Calculated properties

PET-OMat-S (machine-learned potential) run on BaAs₂Te₂Se₆ in P1̄, (110)-oriented surface, film 4.3 angstroms in thickness finished: surface energy per unit area = 0.1 J/m2
PBEsol run on BaCoO2 in P3121, (10-10) surface, 6.6 Å film finished: surface energy per unit area = 0.8 J/m2
PET-OMat-S (machine-learned potential) run on MgCd₂Hg₂S₅ in I4̄m2, (100)-oriented surface, film 6.2 angstroms in thickness finished: surface energy per unit area = 0.3 J/m2
HSE06 run on InGa2AsSb2 in Imm2, (100) surface, 8.6 Å film finished: surface energy per unit area = 0.5 J/m2
HSEsol run on WFe₂Al in P4/mmm, (110)-oriented surface, film 16.1 angstroms in thickness (remark: doubtful: it includes the strain energy of another functional's geometry) finished: surface energy per unit area = 2.8 J/m2
PBEsol run on ZrPdSb in Pnma, (001)-oriented surface, film 11.9 angstroms in thickness finished: surface energy per unit area = 1.6 J/m2
PBEsol run on Ag8Al in I4/mmm, (100) surface, 12.8 Å film finished: surface energy per unit area = 1.2 J/m2
HSE06 run on Zr4GeC2As in P-6m2, (11-20) surface, 6.7 Å film (remark: doubtful: it includes the strain energy of another functional's geometry) finished: surface energy per unit area = 2.0 J/m2
r2SCAN run on CoSeS in P2₁3, (001)-oriented surface, film 5.6 angstroms in thickness finished: surface energy per unit area = 0.1 J/m2
LDA run on Ag₂In in Cmcm, (001)-oriented surface, film 12.0 angstroms in thickness (remark: doubtful: it includes the strain energy of another functional's geometry) finished: surface energy per unit area = 0.9 J/m2
r²SCAN+SOC run on Ba2Sc2Sb2P in I4/mmm, (100) surface, 7.4 Å film (remark: doubtful: it includes the strain energy of another functional's geometry) finished: surface energy per unit area = 0.7 J/m2
rMS-RPBEl run on ZrAuAl₂ in Cmcm, (010)-oriented surface, film 15.3 angstroms in thickness (remark: doubtful: it includes the strain energy of another functional's geometry) finished: surface energy per unit area = 1.6 J/m2
LDA run on Ir₃Co₄ in R3̄m, (112̄0)-oriented surface, film 3.9 angstroms in thickness (remark: doubtful: it includes the strain energy of another functional's geometry) finished: surface energy per unit area = 3.6 J/m2
r2SCAN run on CoNi₃Cu₂ in P3m1, (112̄0)-oriented surface, film 3.7 angstroms in thickness finished: surface energy per unit area = 2.3 J/m2
MACE-MPA-0 (machine-learned potential) run on CoCu7 in P21/m, (010) surface, 5.0 Å film finished: surface energy per unit area = 1.6 J/m2
PET-OMAD-S+D3(BJ) (machine-learned potential) run on Rb₂Cd₂SSe₂ in C2/m, (110)-oriented surface, film 12.2 angstroms in thickness finished: surface energy per unit area = 0.5 J/m2
PBEsol run on Pd₅AuAl₆ in P2/m, (001)-oriented surface, film 19.5 angstroms in thickness finished: surface energy per unit area = 1.4 J/m2
r2SCAN run on Ba2ZnSn in P21/m, (010) surface, 9.6 Å film finished: surface energy per unit area = 0.6 J/m2
HSE06 run on MnAsSe in P2₁/c, (001)-oriented surface, film 8.0 angstroms in thickness (remark: doubtful: it includes the strain energy of another functional's geometry) finished: surface energy per unit area = 0.1 J/m2
MACE-MPA-0+D3(BJ) (machine-learned potential) run on RbCrF6 in R-3, (11-20) surface, 7.5 Å film (remark: doubtful) finished: surface energy per unit area = 0.1 J/m2
N12 run on Nb2WTiO8 in Cmmm, (010) surface, 10.3 Å film (remark: doubtful: it includes the strain energy of another functional's geometry) finished: surface energy per unit area = 0.8 J/m2
MS0 run on Ga₂AlAsTe₃ in Cm, (010)-oriented surface, film 8.2 angstroms in thickness (remark: doubtful: it includes the strain energy of another functional's geometry) finished: surface energy per unit area = 0.3 J/m2
PBEsol run on Mg5Ni in P4/mmm, (110) surface, 4.4 Å film finished: surface energy per unit area = 0.9 J/m2
r2SCAN run on TiPdNiSn in F4̄3m, (110)-oriented surface, film 4.4 angstroms in thickness finished: surface energy per unit area = 1.3 J/m2